We ran r2SCAN+SOC on NiGe in P2_13 and found that its density of states within about 0.2 eV of the Fermi level is 0.391 states/eV per atom.
We ran optPBE-vdW on ScCu4Cd in F-43m and found that its density of states within about 0.2 eV of the Fermi level is 0.488 states/eV per atom.